hafnium sulphate (#62) was studied in r²SCAN+rVV10, without spin-orbit coupling, over all directions, where its electron band mass equals 1.55 m₀.
smirnite (Bi₂O₂(TeO₃)) was studied in HSE06 with spin-orbit coupling where it matters, where its electron band mass equals 0.92 m₀.
Ba2HfS4 (I4/mmm) was studied in HSE06 with spin-orbit coupling where it matters, over all directions, where its electron band mass equals 0.29 m₀.
Within r²SCAN+rVV10, without spin-orbit coupling, over all directions, CaPb₃Te₄ (#166) is found to have an electron band mass of 0.27 m₀.
Within r²SCAN+rVV10, without spin-orbit coupling, over all directions, La3InTe6 (Pnnm) is found to have an electron band mass of 0.54 m₀.
Within r²SCAN+rVV10, without spin-orbit coupling, over all directions, RaIn₂P₂ (#194) is found to have an electron band mass of 0.07 m₀.
Within HSE06 with spin-orbit coupling where it matters, over all directions, chalcopyrite silver gallium ditelluride is found to have an electron band mass of 0.10 m₀.
Within HSE06 with spin-orbit coupling where it matters, over all directions, Tl₂BeCl₄ (#11) is found to have an electron band mass of 0.63 m₀.
Sb2Se2S (Pnma) (carriers: electrons) was studied in HSE06 with spin-orbit coupling where it matters, where its electron band mass equals 0.42 m₀.
Within HSE06 with spin-orbit coupling where it matters, over all directions, CuInSnS₄ thiospinel (#74) is found to have an electron band mass of 0.44 m₀.
Within r²SCAN, without spin-orbit coupling, over all directions, praseodymium stannate (#227) is found to have an electron band mass of 0.35 m₀.
Within r²SCAN, without spin-orbit coupling, over all directions, GaAl₃N₄ (#6) is found to have an electron band mass of 0.30 m₀.
Within r²SCAN+rVV10, without spin-orbit coupling, over all directions, AgZn₂InTe₄ (#121) is found to have an electron band mass of 0.10 m₀.
Within r²SCAN, without spin-orbit coupling, over all directions, Aurivillius-phase barium bismuth tantalate (#139) is found to have an electron band mass of 0.57 m₀.
Within HSE06 with spin-orbit coupling where it matters, over all directions, BiRuO₅ (#1) (remark: without spin-orbit coupling) is found to have an electron band mass of 1.74 m₀.
Within HSE06 with spin-orbit coupling where it matters, over all directions, BiGaO3 (Pcca) is found to have an electron band mass of 0.39 m₀.
Ba₂SmInSe₅ (#36) was studied in HSE06 with spin-orbit coupling where it matters, over all directions (remark: without spin-orbit coupling), where its electron band mass equals 0.26 m₀.
Within HSE06 without spin-orbit coupling, over all directions, SrMg2N2 (P-3m1) (carriers: electrons) is found to have an electron band mass of 0.25 m₀.
8H-carborundum (#186) was studied in DFT (r2SCAN), where its electron band mass equals 0.40 m₀. Experimentally, SiC (α, P63mc) has an electron mass of 0.6 m_e (averaged effective mass).
Within r²SCAN, without spin-orbit coupling, over all directions, cubic aluminium nitride (#216) is found to have an electron band mass of 0.38 m₀.
Within r²SCAN+rVV10, without spin-orbit coupling, over all directions, Ga₂GeSe (#122) is found to have an electron band mass of 0.06 m₀.
MgAl2GeN4 (I-42m) was studied in r²SCAN, without spin-orbit coupling, over all directions, where its electron band mass equals 0.34 m₀.
cubic perovskite strontium metasilicate was studied in r²SCAN, without spin-orbit coupling, over all directions, where its electron band mass equals 0.34 m₀.
ScInTe3 (Cmc21) was studied in r²SCAN+rVV10, without spin-orbit coupling, over all directions, where its electron band mass equals 0.52 m₀.
Within HSE06 with spin-orbit coupling where it matters, Cs5BiO (Immm) is found to have an electron band mass of 0.20 m₀.
lithium hexafluoroantimonate(V) (#148) was studied in HSE06 with spin-orbit coupling where it matters, over all directions, where its electron band mass equals 1.04 m₀.
alpha-bismuth orthotantalate was studied in DFT (r2SCAN), where its electron band mass equals 1.17 m₀.
chalcopyrite-type zinc tin diphosphide was studied in HSE06 with spin-orbit coupling where it matters, over all directions, where its electron band mass equals 0.12 m₀.
Within DFT (r2SCAN), Cd₈Se₇S (#216) is found to have an electron band mass of 0.11 m₀.
barium digermanate (#64) was studied in r²SCAN, without spin-orbit coupling, over all directions, where its electron band mass equals 0.33 m₀.
Within HSE06 with spin-orbit coupling where it matters, over all directions, barium zinc oxide (#152) is found to have an electron band mass of 0.40 m₀.
Within DFT (r2SCAN), FeSi-type RuGe is found to have an electron band mass of 1.89 m₀.